Computed values

CO adsorbed on amorphous Al2O3 with 7.2 F per nm², coverage 0.90 per nm², intact; rev-vdW-DF2//r²SCAN+rVV10 (remark: not checked against measurements; one small patch, and a learned potential made the glass; the surface is metastable, as it has a lower form); E_ads (negative for stable adsorption) -0.56 eV
Ru(CH3)Cp(CO)2 adsorbed on Ru(0001); r²SCAN+rVV10//rev-vdW-DF2 (remark: the same calculation in rev-vdW-DF2 missed its lab check); adsorption energy (negative values indicate binding) -3.33 eV; formation energy relative to Ru(s), CH4(g), H2O(g) and H2(g) 8.47 eV
HCOOH* on hexagonal La2O3(0001) hydroxylated to 10.0 OH per nm², 0.83 intact molecules per nm²; rev-vdW-DF2//r²SCAN+rVV10 (remark: not checked against measurements; one of several forms of this termination; the surface is metastable, as it has a lower form; at best metastable, as a reacted form is lower in r2SCAN+rVV10; a bond of the surface opens); E_ads (negative for stable adsorption) -0.48 eV
CH3CH2I adsorbed on Cu(111); rev-vdW-DF2 (remark: this method missed its lab check); adsorption energy (negative values indicate binding) -0.67 eV; E_form (ref. CH4(g), HI(g), H2(g)) 0.56 eV